Calculated properties

* Li4Pa3NpSe8 (R-3m): r2SCAN average volume per atom 24 Å³/atom